Calculated properties

Hf diffusion along the (10-11)[1-210] symmetric tilt grain boundary in hcp Ru by GGA-PBEsol (remark: the same calculation in r2SCAN missed its lab check) -> relative energy of substitutional Hf, referenced to the most stable Hf state there 0.00 eV, excess energy of the Hf_Ru–V_Ru defect complex over the most favorable Hf state there 1.83 eV